Calculated properties

Q: What does EAM (force field) give for L12 Pd3Au [Pm-3m]?
A: The Voigt–Reuss–Hill shear modulus is 41.52 GPa, the aggregate Young's modulus Y (VRH) is 115.8 GPa, the mixing energy relative to Au and Pd in the Fm3̄m structure is -29.40 meV atom⁻¹, the polycrystalline Poisson's ratio ν (Hill average) is 0.394, the aggregate compressional wave velocity V_P is 4.114 km s⁻¹ and the transverse elastic wave velocity in the polycrystal is 1.720 km s⁻¹.

Q: What does PBE give for Cs₂SnBr₂ClI₃ [Fmm2]?
A: The calculated band-gap energy is 0.67 eV.

Task: estimate the HSEsol result for a (100)-oriented Ga₂Al₃P₂As₃ surface [Imm2] (d_slab = 7.9 Å).
Answer: calculated band-gap energy 1.73 eV

Task: estimate the PBE+D3(BJ) result for a 2D sheet of hafnium tantalum selenide HfTaSe₄ [P2/m] (layer number N = 1).
Answer: D(E) averaged from about 0.2 eV below to about 0.2 eV above E_F 0.387 states/eV per atom

Task: estimate the PBE+D3 result for a (112̄0)-oriented GaAlPSb surface [R3m] (d_slab = 8.3 Å) (remark: doubtful: it includes the strain energy of another functional's geometry).
Answer: surface formation energy 0.67 J/m^2

Task: estimate the CHGNet 0.3.0+D3(BJ) (machine-learned potential) result for a (112̄0)-oriented Zn₂SSe surface [R3m] (d_slab = 5.9 Å).
Answer: surface formation energy 0.55 J/m^2

Task: estimate the r2SCAN+rVV10 result for a neutral Hf-on-Sn antisite (next to 6 S) in HfSn2S5Se [P3m1] (36-atom cell, from the pure elements).
Answer: defect formation enthalpy ΔH_f -3.27 eV

Task: estimate the PW91 result for the (100) surface of Co2HfSi2 [I4/mmm] (3.7 Å film).
Answer: E_vac − E_F 4.48 eV